Calculated properties

According to DFT (r2SCAN), Y2Ni2I [P63/mmc] has an average surface energy γ_avg of the Wulff particle of 0.64 J/m2, a relative area of the most exposed facet family in the Wulff construction of 55 %, a degree of flatness of the equilibrium particle shape of 2.95, a particle elongation (Gibbs–Wulff construction) of 1, a sphericity of the Wulff shape of 0.77 and a formation energy at a particle size of 5 nm of -0.578 eV per atom. At the DFT (r2SCAN) level, Mn2Fe3Si5 [P4/mnc] (remark: the magnetic order is undecided) shows a highest magnetic moment on any atom of 3.26 Bohr magnetons, a saturation magnetization of 0.09 T, an abs(P(E_F)) of 7 % and a FM stabilisation energy against the most favourable competing order of -25 meV per magnetic atom. At the DFT (r2SCAN) level, CsKSn2O3 [R-3m] shows a heat of formation of -1.6 eV per atom. At the DFT (r2SCAN) level, cubic Cr3Be3C [Fd-3m] shows a heat of formation of -0.1 eV per atom. According to r²SCAN+U, monoclinic Ni4GeO6 [C2/m] has a net spin moment of 0.0 μ_B/atom. At the the study of doping limits (r²SCAN+rVV10, against HSE06's band edges) level, defect chalcopyrite CdAl2Te4 shows a p-type Fermi-level pinning energy above the valence-band maximum of 0.45 eV, an n-type doping limit (E_CBM − E_F) of 0.55 eV and a doping limit (lesser of n-type and p-type) of 0.45 eV. At the DFT (r2SCAN) level, monoclinic Pr2IrAg [P21/m] shows a bulk modulus B_0 of 63 GPa. According to rev-vdW-DF2, monoclinic LaS2 has a theoretical E_g of 0.5 eV. According to DFT (r2SCAN), hexagonal BaBeGeO4 [P63] has a net spin moment of 0.0 μ_B/atom. At the r²SCAN+rVV10 level, tetragonal Ba2Pa2Hf2N7 [P-4m2] shows a V/N of 17 A^3/atom. At the DFT (PBEsol) level, NaCaMgCo2Ge2 [P4/nmm] shows a bulk modulus B_0 of 30 GPa. According to DFT (r2SCAN), cubic IrSe2 [Pa-3] has a bulk modulus B_0 of 147 GPa.